Simulation summary

HoNi9Si4 (space group I4/mcm) / DFT (PBE) / unit cell dimension a 7.765 Å / c lattice constant 11.38 Å
MoSTe (space group P63mc) / PBE+D3(BJ) / polycrystalline shear modulus in the Voigt-Reuss-Hill approximation 45.14 GPa / Young's modulus (Voigt–Reuss–Hill average) 107.9 GPa / elastic stiffness coefficient c11 180.6 GPa / elastic stiffness coefficient c12 38.97 GPa / elastic stiffness coefficient c13 15.52 GPa